Al2ZnGeO6 [P-6m2, hexagonal]
functional: MACE-MPA-0 (machine-learned potential)
volume per atom: 11.0 Å3/atom

SnGe [F-43m]
functional: GFN1-xTB (tight binding)
volume per atom: 28.3 Å3/atom

Pt3Se4S2, 2D sheet
functional: PBEsol
IP: 5.88 eV

InCu2La [Fm-3m, cubic], -4.5% [111] uniaxial strain
functional: PBEsol
remark: without LO-TO splitting
maximum zone-center phonon frequency (no LO-TO splitting): 165 cm⁻¹

SiC [P3m1, trigonal]
functional: PBE0
calculated lowest direct bandgap: 4.674 eV
experimental value: SiC (cubic, F-43m): smallest direct gap 6.0 eV (300 K)

InS, 2D sheet, εxx = +4.5%, other strain components zero, x ∥ shortest lattice vector
functional: HSE06@PBE
CBM depth below vacuum: 4.45 eV

SnHg3Se2Te2 [Pmmm, orthorhombic]
functional: r2SCAN
volume per atom: 26.8 Å3/atom

ordered Sn1.5Ge1.5N4 [P-6, hexagonal], +2% [1-100] uniaxial strain, lateral dimensions fixed
functional: PBEsol
calculated band gap Eg: 0.62 eV

Mg6ZnSe7 [R-3m]
functional: PBE
ΔHf: -1.11 eV atom⁻¹

PbHgAuP2 [Cm, monoclinic]
functional: PET-MAD-S 1.6 (machine-learned potential)
volume per atom: 23.1 Å3/atom

B2 AlNi, (001) in-plane biaxial strain of +0.5%
functional: MEAM (force field)
strain energy per atom: 0.236 meV per atom
avg. in-plane stress (+ = tension): 0.569 GPa

tetragonal TiPbO3 [P4mm, tetragonal], +1.6% [110] uniaxial strain
functional: PBEsol
εs: 134.6
experimental value: unstrained TiPbO3 (P4mm): static permittivity 200 (ceramic, approximate)

InCo6BiN2 [P4/mmm, tetragonal]
functional: PBEsol
near-Fermi-level density of states (DOS, window half-width ≈ 0.2 eV): 0.768 states/eV per atom
spin polarization around the Fermi energy: -57.28 %
largest single-site spin moment (m_max): 1.026 Bohr magnetons

GaSe, sheet
functional: PBEsol
IP: 5.88 eV

rock-salt TiN [Fm-3m], +1% biaxial strain in the (110) plane
functional: PBEsol
remark: without LO-TO splitting
maximum zone-center phonon frequency (no LO-TO splitting): 528 cm⁻¹

VHf3O8 [Amm2, orthorhombic]
functional: MACE-MPA-0 (machine-learned potential)
lowest zone-center optical phonon frequency (negative if imaginary): -189.9 cm⁻¹

Cd2AuAgSb2 [R3m, rhombohedral]
functional: PBE
calculated band gap Eg: 0.00 eV

Sb2Te3, 2D sheet, ε_biax = +3% in plane
functional: LDA
remark: doubtful
calculated lowest direct bandgap: 0.911 eV

GaIn2AsSb2 [Imm2, orthorhombic], (010) in-plane biaxial strain of +2.4%
functional: PBEsol
remark: without LO-TO splitting
maximum zone-center phonon frequency (no LO-TO splitting): 209 cm⁻¹

Ni4YSi2 [P4_2/mnm, tetragonal]
functional: PBE
largest single-site spin moment (m_max): 0.000 Bohr magnetons

ordered WS1.5Se0.5 [P3m1, trigonal]
functional: r2SCAN
remark: doubtful: it includes the strain energy of another functional's geometry
ΔHf: -0.83 eV atom⁻¹

WVS4 [R3m]
functional: PBE+D3(BJ)
near-Fermi-level density of states (DOS, window half-width ≈ 0.2 eV): 0.340 states/eV per atom
spin polarization around the Fermi energy: -36.51 %
largest single-site spin moment (m_max): 0.643 Bohr magnetons

CaMn2Se4 [Fd-3m]
functional: PBE
magnetization M: 1.14 μB per atom

ordered Sc0.5Al0.5N [P3m1, trigonal]
functional: GW (G0W0@PBE)
calculated lowest direct bandgap: 4.328 eV